DFT results

ωB97M-V/SMD//B3LYP-D4 with 12 explicit outer waters predicts that the aqueous equilibrium [Si(C2H4NO2)(OH)3] + H2O ⇌ [Si(C2H4NO2)(OH)4]⁻ + H⁺ (ligand, in any protonation state: glycinate) (remark: this method missed its lab check; the method's mean absolute error on like measurements is 1.6 log units) has a negative base-10 logarithm of the acid dissociation constant at 25 °C of 8.2 and a ΔrG⦵(25 °C) of 46.7 kJ/mol.
ωB97M-V/C-PCM//B3LYP-D4 with no outer waters and a literature proton hydration energy predicts that the dissociation step [Pd(OH)(H2O)3]⁺ = [Pd(OH)2(H2O)2] + H⁺ (aqueous) (remark: the same calculation in ωB97M-V/SMD missed its lab check) has a negative base-10 logarithm of the acid dissociation constant at 25 °C of 1.4.
LC-ωPBE-D3(BJ)/SMD//B3LYP-D4 with no outer waters and a literature proton hydration energy gives the aqueous equilibrium [V(H2O)6]³⁺ ⇌ [V(OH)(H2O)5]²⁺ + H⁺ (remark: the same calculation in ωB97M-V/SMD missed its lab check; the method's mean absolute error on like measurements is 4.1 log units) a negative base-10 logarithm of the acid dissociation constant at 25 °C of -5.0.
DLPNO-CCSD(T)/CBS//B3LYP-D4 plus ωB97M-V/SMD solvation with no outer waters and a literature proton hydration energy predicts that the loss of H⁺ from HNO2 to give NO2⁻ in water (ligand, in any protonation state: nitrite) (remark: the same calculation in ωB97M-V/SMD missed its lab check; the method's mean absolute error on like measurements is 3.2 log units) has a negative base-10 logarithm of the acid dissociation constant at 25 °C of 4.2.
PBE0-D3(BJ)/SMD//B3LYP-D4 with 12 explicit outer waters gives the dissociation step [In(SO4)(H2O)5]⁺ = [In(SO4)(OH)(H2O)4] + H⁺ (aqueous) (ligand, in any protonation state: sulfate) (remark: the same calculation in ωB97M-V/SMD missed its lab check; the method's mean absolute error on like measurements is 2.2 log units) a negative base-10 logarithm of the acid dissociation constant at 25 °C of 4.4.
r2SCAN-D4/SMD//B3LYP-D4 with no outer waters and a literature proton hydration energy gives the ionization of C2H7O7P2⁻ to its conjugate base C2H6O7P2²⁻ and H⁺ in aqueous solution (ligand, in any protonation state: 1-hydroxyethane-1,1-diphosphonate) (remark: the same calculation in ωB97M-V/SMD missed its lab check; the method's mean absolute error on like measurements is 3.4 log units) a negative base-10 logarithm of the acid dissociation constant at 25 °C of 6.9.
PBE0-D3(BJ)/SMD//B3LYP-D4 with 12 explicit outer waters gives the acid ionization [PdCl2(H2O)2](aq) ⇌ H⁺(aq) + [PdCl2(OH)(H2O)]⁻(aq) (remark: the same calculation in ωB97M-V/SMD missed its lab check; the method's mean absolute error on like measurements is 2.2 log units) a negative base-10 logarithm of the acid dissociation constant at 25 °C of 4.7.
ωB97M-V/C-PCM//B3LYP-D4 with no outer waters and a literature proton hydration energy predicts that the loss of H⁺ from C6H8O7 to give C6H7O7⁻ in water (ligand, in any protonation state: citrate) (remark: the same calculation in ωB97M-V/SMD missed its lab check) has a negative base-10 logarithm of the acid dissociation constant at 25 °C of 4.7.
LC-ωPBE-D3(BJ)/SMD//B3LYP-D4 with no outer waters and a literature proton hydration energy gives the aqueous equilibrium [Cu(C2H5O7P2)(H2O)4]⁻ ⇌ [Cu(C2H5O7P2)(OH)(H2O)2]²⁻ + H2O + H⁺ (ligand, in any protonation state: 1-hydroxyethane-1,1-diphosphonate) (remark: the same calculation in ωB97M-V/SMD missed its lab check; the method's mean absolute error on like measurements is 4.1 log units) a negative base-10 logarithm of the acid dissociation constant at 25 °C of 5.4.
LC-ωPBE-D3(BJ)/SMD//B3LYP-D4 with no outer waters and a literature proton hydration energy gives the aqueous equilibrium H2P2O7²⁻ ⇌ HP2O7³⁻ + H⁺ (ligand, in any protonation state: pyrophosphate) (remark: the same calculation in ωB97M-V/SMD missed its lab check; the method's mean absolute error on like measurements is 3.8 log units) a negative base-10 logarithm of the acid dissociation constant at 25 °C of 12.5.
ωB97M-V/SMD//B3LYP-D4 with 12 explicit outer waters predicts that the loss of H⁺ and H2O from [CaCl(H2O)6]⁺ to give [CaCl(OH)(H2O)4] in water (remark: this method missed its lab check; the method's mean absolute error on like measurements is 1.6 log units; a species may have a lower form) has a negative base-10 logarithm of the acid dissociation constant at 25 °C of 12.3 and a ΔrG⦵(25 °C) of 70.4 kJ/mol.
PBE0-D3(BJ)/SMD//B3LYP-D4 with 12 explicit outer waters predicts that the aqueous equilibrium [Ge(OH)3(H2O)2]⁺ ⇌ [Ge(OH)4] + H2O + H⁺ (remark: the same calculation in ωB97M-V/SMD missed its lab check; the method's mean absolute error on like measurements is 2.2 log units) has a negative base-10 logarithm of the acid dissociation constant at 25 °C of -2.4.
LC-ωPBE-D3(BJ)/SMD//B3LYP-D4 with no outer waters and a literature proton hydration energy predicts that the aqueous equilibrium C4H5O5⁻ ⇌ C4H4O5²⁻ + H⁺ (ligand, in any protonation state: L-malate) (remark: the same calculation in ωB97M-V/SMD missed its lab check; the method's mean absolute error on like measurements is 3.8 log units) has a negative base-10 logarithm of the acid dissociation constant at 25 °C of 12.0.
ωB97M-V/C-PCM//B3LYP-D4 with no outer waters and a literature proton hydration energy gives the reaction [Cu(C3H4N2)(H2O)3]⁺ ⇌ [Cu(C3H4N2)(OH)] + 2 H2O + H⁺ in aqueous solution (ligand, in any protonation state: pyrazole) (remark: the same calculation in ωB97M-V/SMD missed its lab check) a negative base-10 logarithm of the acid dissociation constant at 25 °C of 6.5.
LC-ωPBE-D3(BJ)/SMD//B3LYP-D4 with no outer waters and a literature proton hydration energy predicts that the acid ionization [MoO2(C2H4NO2)(OH)(H2O)](aq) ⇌ H⁺(aq) + [MoO3(C2H4NO2)(H2O)]⁻(aq) (ligand, in any protonation state: glycinate) (remark: the same calculation in ωB97M-V/SMD missed its lab check; the method's mean absolute error on like measurements is 4.1 log units) has a negative base-10 logarithm of the acid dissociation constant at 25 °C of 5.3.
PBE0-D3(BJ)/SMD//B3LYP-D4 with no outer waters and a literature proton hydration energy gives the acid ionization C2H9N2⁺(aq) ⇌ H⁺(aq) + C2H8N2(aq) (ligand, in any protonation state: ethylenediamine) (remark: the same calculation in ωB97M-V/SMD missed its lab check; the method's mean absolute error on like measurements is 3.8 log units) a negative base-10 logarithm of the acid dissociation constant at 25 °C of 11.1.
LC-ωPBE-D3(BJ)/SMD//B3LYP-D4 with no outer waters and a literature proton hydration energy gives the ionization of [Ru(CH3N5)(OH)(H2O)4]²⁺ in water to H⁺ and the conjugate base [Ru(CH3N5)(OH)2(H2O)3]⁺ (ligand, in any protonation state: 5-aminotetrazolate) (remark: the same calculation in ωB97M-V/SMD missed its lab check; the method's mean absolute error on like measurements is 4.1 log units) a negative base-10 logarithm of the acid dissociation constant at 25 °C of 1.1.
PBE0-D3(BJ)/SMD//B3LYP-D4 with 12 explicit outer waters gives the acid dissociation [WO2F2(OH)(H2O)]⁻ ⇌ [WO2F2(OH)2]²⁻ + H⁺ in aqueous solution (remark: the same calculation in ωB97M-V/SMD missed its lab check; the method's mean absolute error on like measurements is 2.2 log units; a structure keeps a stray imaginary mode) a negative base-10 logarithm of the acid dissociation constant at 25 °C of 5.9.
LC-ωPBE-D3(BJ)/SMD//B3LYP-D4 with no outer waters and a literature proton hydration energy predicts that the aqueous equilibrium [Ce(NH3)(H2O)8]³⁺ ⇌ [Ce(NH3)(OH)(H2O)6]²⁺ + H2O + H⁺ (remark: the same calculation in ωB97M-V/SMD missed its lab check; the method's mean absolute error on like measurements is 4.1 log units) has a negative base-10 logarithm of the acid dissociation constant at 25 °C of 8.5.
LC-ωPBE-D3(BJ)/SMD//B3LYP-D4 with no outer waters and a literature proton hydration energy predicts that the ionization of [Ru(NH3)3(H2O)3]²⁺ in water to H⁺ and the conjugate base [Ru(NH3)3(OH)(H2O)2]⁺ (remark: the same calculation in ωB97M-V/SMD missed its lab check; the method's mean absolute error on like measurements is 4.1 log units) has a negative base-10 logarithm of the acid dissociation constant at 25 °C of 16.5.
ωB97M-V/C-PCM//B3LYP-D4 with no outer waters and a literature proton hydration energy gives the acid dissociation [AsO(OH)2]⁻ ⇌ [AsO2(OH)]²⁻ + H⁺ in aqueous solution (remark: the same calculation in ωB97M-V/SMD missed its lab check) a negative base-10 logarithm of the acid dissociation constant at 25 °C of 27.9.
PBE0-D3(BJ)/SMD//B3LYP-D4 with 12 explicit outer waters gives the aqueous equilibrium [Ta(C6H6O7)(OH)3(H2O)] ⇌ [Ta(C6H5O7)(OH)3]⁻ + H2O + H⁺ (ligand, in any protonation state: citrate) (remark: the same calculation in ωB97M-V/SMD missed its lab check; the method's mean absolute error on like measurements is 2.2 log units) a negative base-10 logarithm of the acid dissociation constant at 25 °C of -4.0.
ωB97M-V/SMD//B3LYP-D4 with 12 explicit outer waters predicts that the aqueous equilibrium [Mg(NH3)(H2O)5]²⁺ ⇌ [Mg(NH3)(OH)(H2O)4]⁺ + H⁺ (remark: this method missed its lab check; the method's mean absolute error on like measurements is 1.6 log units) has a negative base-10 logarithm of the acid dissociation constant at 25 °C of 8.5 and a ΔrG⦵(25 °C) of 48.8 kJ/mol.
LC-ωPBE-D3(BJ)/SMD//B3LYP-D4 with no outer waters and a literature proton hydration energy gives the ionization of C6H7O7⁻ to its conjugate base C6H6O7²⁻ and H⁺ in aqueous solution (ligand, in any protonation state: citrate) (remark: the same calculation in ωB97M-V/SMD missed its lab check; the method's mean absolute error on like measurements is 3.8 log units) a negative base-10 logarithm of the acid dissociation constant at 25 °C of 4.6.